harmonic transition-state theory on RPBE//rev-vdW-DF2 gives CH₃CH₂OH* → CH₂CH₂OH* + H* on Rh(111) already carrying 3.0 × 10¹⁴ PF₃/cm² (surface cell area 1.01 nm²) a log10 of the site-normalized backward rate constant in s⁻¹ at unit coverages, 300 °C of 8.0.
harmonic transition-state theory on rev-vdW-DF2 predicts that the reaction O3* → O2* + O* on Ru(10-15) precovered with 2.2 tmm per nm² (1.35 nm² cell, tmm: trimethylenemethane) (remark: this method missed its lab check on clean surfaces' barriers; the layer rearranges into a lower form than its reference; an adsorbed state may be short-lived; it may split as it lands; the layer has a lower arrangement that the search missed; the layer rearranges into a higher form than its reference, and a lower one may exist; the search may have missed a lower arrangement of the layer; the barrier may be far too high, as the top wasn't joined to the reactant; no saddle, as the path falls straight to the products; further bonds break past the saddle) has a log10 of the site-normalized backward rate constant in s⁻¹ at unit coverages, 300 °C of -21.4.
harmonic transition-state theory on optB88-vdW//rev-vdW-DF2 predicts that the reaction TiCpNCl3* → TiCpCl3* + N* on N/Ti-terminated TiN(100) (remark: the same calculation in rev-vdW-DF2 missed its lab check on barriers; an adsorbed state has a lower form, perhaps behind a barrier; no saddle was found on the path) has a log10 of the site-normalized backward rate constant in s⁻¹ at unit coverages, 300 °C of 10.1.
harmonic transition-state theory on RPBE//rev-vdW-DF2 gives the surface reaction SiI₃CH₃(a) → SiI₂CH₃(a) + I(a) on the Si termination of HfSi(210) (unit cell axes b < c < a) (remark: it probably has a faster way to split; no saddle was found on the path) a log10 of the site-normalized backward rate constant in s⁻¹ at unit coverages, 300 °C of 3.5 and a log₁₀ of the surface reaction probability per collision from the gas phase at 300 °C of 0.0.
harmonic transition-state theory on r2SCAN+rVV10//rev-vdW-DF2 predicts that the reaction Al(C2H5)(Cp)* → Al(C2H5)* + (Cp)* on Al-terminated Ni2Al3(10-11) (remark: the same calculation in rev-vdW-DF2 missed its lab check on barriers; the saddle has no imaginary mode on a rigid slab) has a log10 of the site-normalized backward rate constant in s⁻¹ at unit coverages, 300 °C of 6.8.
harmonic transition-state theory on r2SCAN+rVV10//rev-vdW-DF2 gives the reaction SiH2Cl2* → SiHCl2* + H* on Si-terminated C54-TiSi2(111) precovered with 5.9 I per nm² (1.36 nm² cell) (remark: the same calculation in rev-vdW-DF2 missed its lab check on clean surfaces' barriers; the surface itself rearranges; an adsorbed state may be short-lived; the layer has a lower arrangement that the search missed; counts from the reactant's rearranged layer; the top may be too high, as its layer is in a higher form than the reactant's) a log10 of the site-normalized backward rate constant in s⁻¹ at unit coverages, 300 °C of 5.9.
harmonic transition-state theory on RPBE//rev-vdW-DF2 predicts that Si₂H₆* → SiH₃SiH₂* + H* on NiSi(111), Ni/Si termination, 1.9 OCH(CH3)CH2NMe2 per nm² precoverage (1.54 nm² cell, dmap: 1-dimethylamino-2-propoxide) (remark: the layer rearranges into a lower form than its reference; the layer has a lower arrangement that the search missed; the surface itself rearranges) has a log10 of the site-normalized backward rate constant in s⁻¹ at unit coverages, 300 °C of 1.1.
harmonic transition-state theory on RPBE//rev-vdW-DF2 predicts that Al(CH₃CH(CH₂)CH₃)2(C5H5)_ads → Al(CH₃CH(CH₂)CH₃)(C5H5)_ads + CH₃CH(CH₂)CH₃_ads on the Al-terminated NiAl (100) surface (remark: an adsorbate's ring lies on the surface, and has nearly left its metal) has a log10 of the site-normalized backward rate constant in s⁻¹ at unit coverages, 300 °C of -2.0.
harmonic transition-state theory on r2SCAN+rVV10//rev-vdW-DF2 predicts that the reaction RuCl4* → RuCl3* + Cl* on Ru/Si-terminated CsCl-type RuSi(110) precovered with 14.4 Si per nm² (0.97 nm² cell) (remark: the same calculation in rev-vdW-DF2 missed its lab check on clean surfaces' barriers; the surface itself rearranges; the layer rearranges into a higher form than its reference, and a lower one may exist; an adsorbed state may be short-lived; no saddle was found on the path; may be bound too weakly, as this method favours another spin; further bonds break past the saddle) has a log10 of the site-normalized backward rate constant in s⁻¹ at unit coverages, 300 °C of -26.1.
harmonic transition-state theory on r2SCAN+rVV10//rev-vdW-DF2 gives H₂* → 2 H* on N-precovered Ir(111) (5.8 N/nm²) (surface cell area 1.03 nm²) (remark: the same calculation in rev-vdW-DF2 missed its lab check on clean surfaces' barriers; the saddle is mainly another motion than the bond's breaking) a log10 of the site-normalized backward rate constant in s⁻¹ at unit coverages, 300 °C of 6.0 and a decadic logarithm of the reactive sticking coefficient at 300 °C in the absence of blocking by the layer of -0.1.
harmonic transition-state theory on RPBE//rev-vdW-DF2 gives the surface reaction Pt(cyclo[C(CH₂)CHCHCHCH])(CH₃)₃_ads → Pt(CH₃)₃_ads + cyclo[C(CH₂)CHCHCHCH]_ads on Pt(111) a log10 of the site-normalized backward rate constant in s⁻¹ at unit coverages, 300 °C of -2.7.
harmonic transition-state theory on r2SCAN+rVV10//rev-vdW-DF2 gives the reaction MoH2Cp2* → MoH2(Cp)* + (Cp)* on Mo(110) (remark: the same calculation in rev-vdW-DF2 missed its lab check on barriers; it probably has a faster way to split) a log10 of the site-normalized backward rate constant in s⁻¹ at unit coverages, 300 °C of 7.2 and a log₁₀ of the surface reaction probability per collision from the gas phase at 300 °C of 0.0.